Computed values

When tetragonal CsMg₄P₃ (P4/mmm, No. 123) is calculated with vdW-DF3-opt1, the conduction-band effective mass is 0.35 m₀.
We ran PBEsol on monoclinic KCP (Cc, No. 9) and found that its conduction-band effective mass is 1.45 m₀.
We ran r²SCAN on triclinic Cs₂Sb₂STe₂Se (P1, No. 1) and found that its conduction-band effective mass is 0.76 m₀.
When tetragonal Rb₂KNbO₄ (I4̄2m, No. 121) is calculated with PBEsol, the conduction-band effective mass is 0.60 m₀.
We ran HSE06 on In2Ge2ScGaS6 (C2) (remark: doubtful) and found that its conduction-band effective mass is 0.21 m₀.
We ran r²SCAN on Sr2La2O2S3 (C2/m) (remark: doubtful) and found that its conduction-band effective mass is 0.93 m₀.
We ran AK13 on monoclinic As₂SSe₂ (C2/m, No. 12) and found that its conduction-band effective mass is 0.25 m₀.
We ran rVV10 on orthorhombic Au₂SiTe₃ (Cmc2₁, No. 36) and found that its conduction-band effective mass is 0.29 m₀.
When Cd2SnGeP4 (I-4) is calculated with revTPSS, the conduction-band effective mass is 0.07 m₀.
When cubic NaRa₂O₆Br (Fm3̄m, No. 225) is calculated with LDA, the conduction-band effective mass is 0.40 m₀.
We ran BEEF-vdW on tetragonal Ca₂SrSn₂O₇ (I4/mmm, No. 139) and found that its conduction-band effective mass is 0.34 m₀.
When Sr4Zr3PbO12 (Im-3m) is calculated with PBEsol, the conduction-band effective mass is 0.36 m₀.
When tetragonal Zn₂SnSe₄ (I4̄, No. 82) is calculated with r2SCAN+D3(BJ)-ATM, the conduction-band effective mass is 0.15 m₀.
We ran r²SCAN on tetragonal AuBiO₄ (I4̄, No. 82) and found that its conduction-band effective mass is 0.54 m₀.
When orthorhombic Cs₂PtS₂ (Immm, No. 71) is calculated with PBEsol (remark: doubtful), the conduction-band effective mass is 0.94 m₀.
We ran PBEsol on CsCaInBr2Cl4 (C2) and found that its conduction-band effective mass is 0.75 m₀.
We ran HSE06 on SnSi4Ge5 (Imm2) (remark: doubtful) and found that its conduction-band effective mass is 0.26 m₀.
When monoclinic Pb₂CaSnTe₄ (P2/m, No. 10) is calculated with AM05 (remark: doubtful), the conduction-band effective mass is 0.12 m₀.
We ran r²SCAN on cubic MgCdIn₄O₈ (F4̄3m, No. 216) and found that its conduction-band effective mass is 0.23 m₀.
We ran PBEsol on tetragonal K₂CsSbO₄ (I4̄, No. 82) and found that its conduction-band effective mass is 0.46 m₀.
We ran HSE06 on orthorhombic LuGeNO₂ (Imma, No. 74) and found that its conduction-band effective mass is 0.73 m₀.
When Sb4SSeTe4 (Pm) is calculated with BEEF-vdW, the conduction-band effective mass is 0.19 m₀.
When orthorhombic Ca₈N₂Sb₂TeSe (Amm2, No. 38) is calculated with r²SCAN, the conduction-band effective mass is 0.33 m₀.
We ran r²SCAN on MgAg2SiSe2S2 (Pc) and found that its conduction-band effective mass is 0.21 m₀.
When triclinic Al₄Te₃SeAt₄ (P1, No. 1) is calculated with HSE06+D3(BJ) (remark: doubtful), the conduction-band effective mass is 0.35 m₀.
When hexagonal ScInSe₂ (P6₃/mmc, No. 194) is calculated with r²SCAN, the conduction-band effective mass is 0.39 m₀.
We ran PBEsol on trigonal Li₂BaTe₂ (P3̄m1, No. 164) (remark: doubtful) and found that its conduction-band effective mass is 0.57 m₀.
We ran LDA on tetragonal NaLiAl₂Se₄ (I4̄, No. 82) and found that its conduction-band effective mass is 0.24 m₀.
When orthorhombic YInSe₃ (Pnma, No. 62) is calculated with GAM, the conduction-band effective mass is 0.31 m₀.
We ran r²SCAN on tetragonal In₄Ga₃AlAs₈ (P4̄m2, No. 115) and found that its conduction-band effective mass is 0.04 m₀.
We ran r²SCAN on tetragonal K₅AuO₂Te (P4/mmm, No. 123) and found that its conduction-band effective mass is 0.91 m₀.
When CuGa3P2S2 (P-4m2) is calculated with SG4, the conduction-band effective mass is 0.13 m₀.